We ran DFT (PBEsol) on Fr3KBr3Cl in Amm2 and found that its electron band mass is 0.34 m_e.
We ran DFT (r2SCAN) on Cs3RbNa2As2 in P3m1 and found that its electron band mass is 0.17 m_e.
When CrSeBr in Pmmn is calculated with r²SCAN-L (remark: doubtful), the electron band mass is 0.67 m_e.
When Ag2TeI4 in I4/m is calculated with DFT (PBEsol), the electron band mass is 0.54 m_e.
We ran SCAN on Ag2Al2SSe3 in C2 and found that its electron band mass is 0.18 m_e.
We ran hybrid DFT (HSE06) on Ga2BN2P in Imm2 and found that its electron band mass is 0.34 m_e.
When RbSc5Te2Se6 in Cm is calculated with DFT-LDA, the electron band mass is 0.86 m_e.
We ran r²SCAN+rVV10 on Mg2VI6 in C2/m and found that its electron band mass is 1.92 m_e.
When CsRbH2Br3Cl in C2 is calculated with DFT (r2SCAN), the electron band mass is 0.39 m_e.
We ran DFT (r2SCAN) on Pb3Zn2S2Te3 in Cm (remark: doubtful) and found that its electron band mass is 0.43 m_e.
We ran DFT (r2SCAN) on BaOsF6 in R-3m (remark: doubtful) and found that its electron band mass is 7.13 m_e.
We ran HSEsol on RbKLiAs in P2_1/m and found that its electron band mass is 0.18 m_e.
When Cu2SiS3 in Cmc2_1 is calculated with hybrid DFT (HSE06), the electron band mass is 0.55 m_e.
When Bi5SbTe8S in Cm is calculated with r²SCAN+D3(BJ), the electron band mass is 0.16 m_e.
We ran DFT-LDA on MgZnC2N4 in P2/m and found that its electron band mass is 0.60 m_e.
We ran optB88-vdW on Ba6Au3SbAs2 in Immm (remark: doubtful) and found that its electron band mass is 0.13 m_e.
We ran DFT-LDA on PbCdSn2S4 in C2/m (remark: doubtful: the gap is so narrow that the bands may be inverted) and found that its electron band mass is 0.25 m_e.
We ran DFT (PBEsol) on MgHgZnS3 in Imm2 and found that its electron band mass is 0.14 m_e.
We ran DFT (r2SCAN) on Pb5HgSe6 in C2/m and found that its electron band mass is 0.18 m_e.
We ran HISS on WSTe in R3m and found that its electron band mass is 0.57 m_e.
We ran DFT (r2SCAN) on InGa2Al3Sb4P2 in P1 and found that its electron band mass is 0.10 m_e.
When Cs3K2LiBi2 in R-3m is calculated with DFT (PBEsol), the electron band mass is 0.12 m_e.
When Bi6Se2S4Te3 in Cm is calculated with rev-vdW-DF2, the electron band mass is 0.20 m_e.
When GaAl4P4As in Cm is calculated with DFT (r2SCAN) (remark: doubtful), the electron band mass is 0.33 m_e.